First-principles data

| Formula | System | Functional | Distance from Be to O (the 2 nearest O) [Å] | Stretching force constant between Be and O (the 2 nearest O) [eV/Å²] | Distance from Be to O (the 3rd to 4th nearest O) [Å] | Stretching force constant between Be and O (the 3rd to 4th nearest O) [eV/Å²] |
|---|---|---|---|---|---|---|
| β-Ga2O3 | point defect Be_Ga, tetrahedrally coordinated Ga site, charge state +1 | PBEsol | 1.59 | 9.1 | 1.67 | 5.4 |